First-principles data

crystal	symmetry	theory	result
Zn8IrMg3	R3m	r2SCAN meta-GGA	nearest-neighbour Zn–Zn distance 2.47 Å; nearest-neighbour bond length d(Mg–Zn) 2.80 Å; nearest-neighbour bond length d(Ir–Zn) 2.87 Å
SnAu2Y2	P4/mbm	r2SCAN meta-GGA	nearest-neighbour Au–Au distance 2.83 Å; nearest-neighbour bond length d(Y–Au) 2.94 Å; nearest-neighbour bond length d(Au–Sn) 3.10 Å
molybdenum oxide tribromide (MoOBr3)	P21/c	r2SCAN+U+rVV10	nearest-neighbour bond length d(Mo–O) 1.72 Å; nearest-neighbour bond length d(Mo–Br) 2.44 Å
Rh3Ca2Si5	C2/c	r2SCAN meta-GGA	nearest-neighbour bond length d(Rh–Si) 2.38 Å; nearest-neighbour bond length d(Ca–Si) 3.00 Å
BiIn3Ag	P21/m	r2SCAN+rVV10	nearest-neighbour bond length d(Ag–In) 2.89 Å; nearest-neighbour In–In distance 2.94 Å; nearest-neighbour bond length d(Ag–Bi) 3.04 Å
In6Ga7	R-3m	r2SCAN meta-GGA	nearest-neighbour Ga–Ga distance 2.82 Å; nearest-neighbour In–In distance 3.08 Å; nearest-neighbour bond length d(In–Ga) 3.09 Å
CsSrCrF6	Imma	r2SCAN+U	nearest-neighbour bond length d(Cr–F) 1.90 Å; nearest-neighbour bond length d(Sr–F) 2.35 Å; nearest-neighbour bond length d(Cs–F) 2.96 Å
W4Ta5Ti	P4/mmm	r2SCAN meta-GGA	nearest-neighbour bond length d(Ta–W) 2.76 Å; nearest-neighbour bond length d(Ti–Ta) 2.85 Å
CsKFe2Cl8	C2/m	r2SCAN+U+rVV10	nearest-neighbour bond length d(Fe–Cl) 2.20 Å; nearest-neighbour bond length d(K–Cl) 3.16 Å; nearest-neighbour bond length d(Cs–Cl) 3.46 Å
CaSrN	C2/m	r2SCAN+rVV10	nearest-neighbour bond length d(Ca–N) 2.41 Å; nearest-neighbour bond length d(Sr–N) 2.59 Å
In4Ag2Ba3	C2/m	r2SCAN meta-GGA	nearest-neighbour bond length d(Ag–In) 2.78 Å; nearest-neighbour bond length d(Ba–Ag) 3.40 Å; nearest-neighbour bond length d(Ba–In) 3.51 Å
InLaBr	R-3m	r2SCAN+rVV10	nearest-neighbour In–In distance 2.81 Å; nearest-neighbour bond length d(La–Br) 3.12 Å
BeMnPaO5	C2/c	r2SCAN+U	nearest-neighbour bond length d(Be–O) 1.63 Å; nearest-neighbour bond length d(Mn–O) 1.89 Å; nearest-neighbour bond length d(Pa–O) 2.21 Å
Cu2ZnSi	R-3m	r2SCAN meta-GGA	nearest-neighbour bond length d(Cu–Si) 2.48 Å; nearest-neighbour bond length d(Cu–Zn) 2.60 Å
OsHg2NaO4	I-4m2	r2SCAN+rVV10	nearest-neighbour bond length d(Os–O) 1.74 Å; nearest-neighbour bond length d(Na–O) 2.19 Å; nearest-neighbour bond length d(Hg–O) 3.20 Å
OsSnLi4O6	C2	r2SCAN meta-GGA	nearest-neighbour bond length d(Os–O) 2.00 Å; nearest-neighbour bond length d(Li–O) 2.06 Å; nearest-neighbour bond length d(Sn–O) 2.07 Å